{"compound": "aqueous [Ba(C2H7O7P2)(H2O)6]⁺", "system": "dodecahedral, singlet, ligand bound by 2 phosphoryl O, protonated at alcohol O and phosphoryl O ×3; ligand, in any protonation state: 1-hydroxyethane-1,1-diphosphonate", "method": "B3LYP-D4/C-PCM with no outer waters", "length of the O–H bond to the most positive H atom [Å]": 0.974, "zero point energy EZP [kJ/mol]": 672.3, "CN(Ba)": 8}
{"compound": "aqueous [ScCl2(OH)(H2O)3]", "system": "distorted octahedral, singlet", "method": "B3LYP-D4/C-PCM with no outer waters", "length of the O–H bond to the most positive H atom [Å]": 0.971, "zero point energy EZP [kJ/mol]": 227.2, "CN(Sc)": 6}